Computed values

bare Cu(111), ordered monolayer of the alcohol C4H10O (R-OH → RO* + ½ H2, R = butyl), 4.55 molecules per nm², 1 per cell / rev-vdW-DF2 (remark: this kind of calculation missed its lab check; such tilts were far too large) / chain tilt angle from the surface normal 44 deg
the gas-phase dissociation ZnEt(SH) → ZnEt + SH / PBE0-D3(BJ)//ωB97X-D3(BJ) (remark: not checked against measurements) / bond dissociation energy at 0 K 3.59 eV
the reaction cyclo[CH2CHCHCHCHCH]* → C6H6* + H* on Si-terminated hexagonal MoSi2(10-11) / RPBE//rev-vdW-DF2 (remark: not checked against measurements) / ΔE of reaction with adsorbates at infinite separation -0.81 eV
reaction Ti(N(CH3)2)2(HCl)NCl* → Ti(N(CH3)2)2NCl* + HCl* on N/Ti-terminated TiN(100) / rev-vdW-DF2 (remark: this method missed its lab check; the barrier may be far too high, as the path may not begin at the reactant's lowest pose; a reactant or product has no intact minimum) / activation energy from the adsorbed reactant 0.81 eV
Mo(110) surface with a 1/2 ML (2×1) oxygen overlayer in threefold sites, S atom (bonded to 3 O and C) of intact adsorbed MeSO3H, adsorption density 0.89 nm⁻² / PBEsol ΔSCF on r2SCAN+rVV10 geometries (remark: not checked against measurements; at best metastable, as a reacted form is lower) / core-level S 2p3/2 binding-energy shift (relative to S bonded to 3 O and C in gaseous MeSO3H, after adding the adsorbate-free surface's work function) -1.17 eV
indium aluminum nitride InAl7N8 (No. 8), Mo dopant on an In site, ordered alloy, μ(Mo) = -1.07 eV, μ(In) = 0 eV, with μ = 0 for each pure element / r2SCAN with HSE06 band edges (remark: not checked against measurements) / E_f(q = +2, EF = E_VBM) -2.56 eV / E_f(q = +1, EF = E_VBM) -0.75 eV / E_f(q = 0, EF = E_VBM) 3.02 eV / E_f(q = -1, EF = E_VBM) 7.35 eV / E_f(q = -2, EF = E_VBM) 12.32 eV / formation energy with the Fermi level at midgap 1.52 eV
oxygen–iridium neutral-atom pair in isolation, zero of energy at infinitely separated atoms, lowest electronic state obtained / scalar-relativistic Hartree-Fock (remark: not checked against measurements) / interaction energy at a separation of 0.5 Å 916.6 eV / interaction energy at a separation of 0.6 Å 496.9 eV / interaction energy at a separation of 0.7 Å 273.0 eV
CH4(ads) → CH3(ads) + H(ads) on Al-terminated γ-TiAl(110) / harmonic transition-state theory on optB88-vdW//rev-vdW-DF2 (remark: the same calculation in rev-vdW-DF2 missed its lab check on barriers) / log10 of the rate constant of the forward reaction in s⁻¹ at 200 °C -4.7 / log10 of the rate constant of the forward reaction in s⁻¹ at 300 °C -2.2 / log10 of the rate constant of the forward reaction in s⁻¹ at 400 °C -0.3 / log10 of the reactive uptake coefficient per gas-surface collision at T = 300 °C -13.5
substitutional Cl on the Ti site 4.2 Å below the Si-terminated C49-TiSi2(021) surface, axes a < c < b, Cl relaxes off the site / rev-vdW-DF2 (remark: this method missed its lab check on pure metals; the real surface would probably be partly covered by its own adatoms; reference state: a host atom moved far off its site) / E_seg (vs. equivalent site 4.5 Å deep, negative when this site is preferred) 0.78 eV
reaction Ru(cymene)(chd)* → Ru(cyclo[C(C(CH3)2)CHCHC(CH3)CHCH])(chd)* + H* on Ru(0001), chd: 1,3-cyclohexadiene, cymene: p-cymene / harmonic transition-state theory on RPBE//rev-vdW-DF2 (remark: the reactant is unbound in this method, so this means little) / log10 of the rate constant of the forward reaction in s⁻¹ at 200 °C 9.4 / log10 of the rate constant of the forward reaction in s⁻¹ at 300 °C 10.0 / log10 of the rate constant of the forward reaction in s⁻¹ at 400 °C 10.5
bare α-Al2O3(0001), C atom (in CH3; bonded to 3 H, and to Al of the surface) of reacted AlMe2(OiPr) (split into C4H10AlO (on Al and O) and CH3 (on Al)), coverage 0.73 per nm² / HSE06 ΔSCF on r2SCAN+rVV10 geometries (remark: its lab check passed, but had no case like this; other products may be lower) / binding energy Eb of the carbon 1s level with respect to the vacuum level of the surface without adsorbates (calibrated to one measured line) 288.87 eV
Mo3Al (Pm-3n), H migration by the interstitial mechanism, at the highest saddle for diffusion in three dimensions, H next to 1 Al and 3 Mo / r²SCAN / lower local-mode energy ħω_⊥ of hydrogen transverse to the path (frozen host) 179 meV / higher vibrational energy ħω of H perpendicular to the migration path (host atoms fixed) 240 meV
silicon–lutetium neutral-atom pair in isolation, zero of energy at infinitely separated atoms, lowest electronic state obtained / scalar-relativistic Hartree-Fock (remark: not checked against measurements) / interaction energy at a separation of 0.25 Å 9383.9 eV / interaction energy at a separation of 0.3 Å 5935.8 eV / interaction energy at a separation of 0.35 Å 3950.3 eV / interaction energy at a separation of 0.4 Å 2743.1 eV / interaction energy at a separation of 0.45 Å 1958.9 eV / interaction energy at a separation of 0.5 Å 1419.1 eV
GaN(10-10), with one NH2 on each top Ga and one H on each top N, reaction N-H* + GaMe3 → N-GaMe2* + CH4 (first ligand exchange), 0.99 nm² cell / RPBE//r2SCAN+rVV10 (remark: r2SCAN+rVV10 missed its lab check on barriers; a higher saddle may lie on the way) / transition-state energy relative to the adsorbed state 1.34 eV / ETS relative to separated reactants 1.49 eV / reverse activation barrier measured from the adsorbed final state 1.92 eV / energetic span δE, max(Ej − Ei) with state j after state i, desorption included 1.49 eV
gaseous cyclo[CH(CH3)CH2CH2CH2CH2], partial pressure 10 Pa in 100 Pa of N2 / unimolecular rate theory on ωB97M(2)//PBE0-D3(BJ) (remark: the same calculation in ωB97M-V missed its lab check on main-group rates; faster routes may be missing) / upper bound on the total one-step unimolecular decomposition rate constant, as log10(k/s⁻¹), at 100 °C -32.3 / upper bound on the total one-step unimolecular decomposition rate constant, as log10(k/s⁻¹), at 200 °C -21.4 / upper bound on the total one-step unimolecular decomposition rate constant, as log10(k/s⁻¹), at 300 °C -14.3 / upper bound on the total one-step unimolecular decomposition rate constant, as log10(k/s⁻¹), at 400 °C -9.3 / temperature giving an upper bound of 0.01 s⁻¹ on the total first-order rate constant for one-step unimolecular decomposition 630 °C
NbS⁺ formation from gaseous NbS2⁺ by neutral loss of S / ωB97M-V//ωB97X-D3(BJ) (remark: not checked against measurements; unsure, as CCSD(T) disagrees) / fragmentation energy at 0 K 4.10 eV
single Zn atom adsorbed on Ni(111) / RPBE / minimum adatom–Ni distance in the ground-state adsorption geometry 2.46 Å / adsorption height at the most stable site, measured from the clean surface's topmost atom 1.97 Å / Bader charge at the most stable site 0.23 e / adatom local spin magnetic moment, magnitude, by Hirshfeld analysis at the energetically most favourable site 0.00 Bohr magnetons / hcp-hollow energy minus fcc-hollow energy -0.008 eV
amorphous SiO2 with 4.1 OH per nm², reaction O-H* + HfI4 → O-HfI3* + HI at a full inhibitor layer of trimethoxy(propyl)silane (bound by Si(nPr)(OMe)3 + H* → SiC5H13O2* + CH4O; 2.8 per nm²), less one molecule per cell,, 1.45 nm² cell / optB88-vdW//r2SCAN+rVV10 (remark: not checked against measurements; one patch of a glass that a learned potential made; the slab has a lower form) / ETS relative to the separated reactants -0.82 eV / ΔE‡ (from the adsorbed state) 0.60 eV / shift of the transition-state energy by the inhibitor, inhibited less uninhibited surface, each at its best site 0.05 eV / reaction energy to the adsorbed products, relative to the separated reactants -1.21 eV / reaction energy from the separated reactants to the separated products -0.82 eV
initially bare Al(110), after adsorbing 6.7 S per nm², reaction 1/2 S2(g) → S(surface), 0.90 nm² cell / rev-vdW-DF2//r2SCAN+rVV10 (remark: r2SCAN+rVV10 missed its lab check; a rebuilt layer, which a real surface needn't reach) / average reaction energy from zero to this coverage -2.62 eV / average ΔE of reaction over the coverage range from 4.4 per nm² to the present coverage -2.70 eV
amorphous InGaZnO4 (a-InGaZnO4), O atom (neighbours Ga at 1.91 Å (which has 3 O), Zn at 2.02 Å (4 O), Zn at 2.07 Å (4 O), Zn at 2.08 Å (4 O); 2.74 Å from the defect) at an O vacancy (charge 0; the missing O was bonded to 2 Ga and 1 Zn; nearest metals Ga at 1.4 Å, Ga at 1.5 Å, Zn at 2.8 Å, In at 2.9 Å and In at 3.4 Å) / HSE06 ΔSCF on r2SCAN geometries (remark: not checked against measurements; a learned potential made the glass; includes a lasting rearrangement of the glass) / ΔEB(O 1s) with respect to the pristine-film O average -0.39 eV
aqueous cleavage of the B-O bond of [B(OH)2(OOH)-OH]⁻ by H2O2 (keeping its O-O bond), 3 more waters included explicitly, 1 mol dm⁻³ etchant, proceeds dissociatively / PBE0-D3(BJ)/SMD//B3LYP-D4 (remark: this method missed its lab check) / Gibbs energy change ΔG for forming the prereaction complex from the separated reactants at 25 °C 4.8 kJ mol⁻¹ / Gibbs energy of the first transition state relative to the separated reactants (B-O breaks and H transfer, 25 °C) 58.9 kJ/mol / ΔG of INT relative to isolated reactants at 25 °C (bond broken, vacated site empty) 21.0 kJ mol⁻¹ / Gibbs energy of the B–O bond-forming transition state (TS2) at 25 °C measured from the reactants at infinite separation 49.2 kJ mol⁻¹ / ΔG of the product complex vs. separated reactants (25 °C) 3.3 kJ mol⁻¹
clean GaP(110), reaction Mg (adatom) + Ga (top layer) → Mg (top layer) + Ga (adatom) (an adatom's exchange into the top layer), 1.25 nm² cell / HSE06-D3(BJ)//r2SCAN+rVV10 (remark: not checked against measurements) / ΔE_rxn 0.30 eV / ΔE_rxn, product at the best site found -0.39 eV
thiophene adsorbed on bare Si(100), with buckled dimers (p(2×2)), coverage 0.85 × 10¹⁴ cm⁻², molecular state / r2SCAN+rVV10 / adsorption-induced change in vacuum level, ΔE_vac -0.44 eV
the gas-phase reaction SnMe3(NEtMe) → SnMe3(NHMe) + C2H4 / ωB97M(2)//PBE0-D3(BJ) (remark: not checked against measurements) / ΔH^‡(298 K), single step 251.6 kJ mol⁻¹
gas-phase reaction RhCl(PF3)2 + SiH4 → RhH(PF3)2 + SiH3Cl / ωB97M-V//PBE0-D3(BJ) (remark: not checked against measurements) / reaction enthalpy change, ΔH_rxn (298 K) 4.8 kJ mol⁻¹ / ΔG_rxn at 298 K and 1 bar -1 kJ mol⁻¹ / ΔG_rxn at 500 K and 1 bar -6 kJ mol⁻¹ / ΔG_rxn at 700 K and 1 bar -12 kJ mol⁻¹
amorphous HfO2/amorphous SiO2 stack sandwiched between TiN(001) electrodes with 1.7 additional oxygen atoms/nm², N atom (bonded to 1 Ti at 1.91 Å and 2 Hf at 1.96 to 2.07 Å; 0.1 Å from the defect's centre; 2.0 Å into the amorphous HfO2 from the electrode's outer plane) at an O vacancy (2.1 Å into the amorphous HfO2 from the electrode's outer plane) in a stack / PBEsol ΔSCF on r2SCAN geometries (remark: atoms' shifts narrowly missed their lab check; one small model of the interface; includes a wider rearrangement of the stack; atoms move off their sites) / XPS binding energy of N 1s with respect to the Fermi level, calibrated to a single experimental line 395.97 eV / shift in the nitrogen 1s binding energy from its average in the interior of the electrode in the structure without the defect -1.43 eV / N 1s binding energy shift due to initial-state effects, relative to the line averaged over the electrode interior before the defect is introduced -1.77 eV / screening contribution to the N 1s binding-energy shift, referenced to the average inside the electrode of the defect-free stack 0.34 eV
uncovered (111) face of rhodium, surface Rh atom (bonded to 9 Rh, and to Cl and Mo of the adsorbate; 0.1 Å above the adsorbate-free surface's top heavy atom) beside intact adsorbed MoO2Cl2, adsorption density 1.01 nm⁻² / RPBE ΔSCF on r2SCAN+rVV10 geometries (remark: its lab check passed, but had no case like this; at best metastable, as a reacted form is lower) / Fermi-referenced Rh 3d5/2 XPS binding energy calibrated to a single measured peak 307.16 eV / Rh 3d5/2 chemical shift referenced to the substrate's own Rh 3d5/2 line -0.06 eV
HCl adsorbate on a substrate-free WS2 monolayer, coverage 0.72 × 10¹⁴ cm⁻², molecular state / r2SCAN+rVV10 / surface deformation energy 0.00 eV / deformation energy of the adsorbate 0.00 eV / interaction energy of adsorbate and substrate frozen in their adsorbed geometries -0.16 eV / Ec^nl contribution to E_ads -0.09 eV / adsorption ΔZPE 0.02 eV / largest harmonic wavenumber of the adsorbed species 2825 1/cm
eighth transition state in the aqueous cleavage of the Si-N bond of Si(NH2)2F-NHSiH3 (a cluster model of silicon nitride) by F⁻, 6 further explicit waters, etchant at 1 mol/L, associative path; at this point: H transfer / B3LYP-D4/C-PCM / Si–N distance to the leaving group 2.042 Å / imaginary-mode frequency νi (magnitude) 1010 1/cm
fourth intermediate in the aqueous cleavage of the Si-N bond of Si(NH2)3-NHSiF3 (a cluster model of silicon nitride) by water (helped by H3PO4), 3 further explicit waters, etchant at 1 mol/L, associative path; at this point: adduct / B3LYP-D4/C-PCM / Si–N distance to the leaving group 1.996 Å / internuclear separation R(Si–O) of the new bond 1.651 Å / entering group–reaction centre–leaving group bond angle 83 deg
clean c-TaN(100) with a distorted structure, N atom (in N2; bonded to N) of reacted N2O (split into N2 (on Ta) and O (on Ta)), adsorption density 0.65 nm⁻² / r2SCAN+rVV10 (remark: the thin slab distorts; the surface is metastable, as it has a lower form; other products may be lower) / internuclear distance of the nitrogen-nitrogen bond 1.11 Å / perpendicular height above the outermost heavy atom of the adsorbate-free substrate 2.6 Å
CH4 on Al-terminated θ-CuAl2(001) with 8.2 preadsorbed CH3 per nm², supercell area of 1.46 nm² / rev-vdW-DF2 / intramolecular C–H bond length of the adsorbed species 1.10 Å